crystal, space group, functional, nearest-neighbour Ti–Ta distance [Å], closest Ti–Ti contact distance [Å], nearest-neighbour Ti–Pt distance [Å]
Ti5TaPt2, P-4m2, r2SCAN meta-GGA, 2.52, 2.53, 2.81